Compound  Symmetry  Case  Theory  Computed largest energy gap near the Fermi level [eV]  Computed energy separation between the highest filled and lowest empty states [eV]
Cd2MoWO8  P2, No. 3  point defect V(O)^× (site 1 of 4), 24-atom cell  HSE06@PBE  2.255  1.756